Simulation summary

Formula  Space group  Functional  Remark  Formation energy from the elements [eV/atom]
Hf₆W₃Pd₂Au  No. 65  optB88-vdW  doubtful: it includes the strain energy of another functional's geometry  -0.4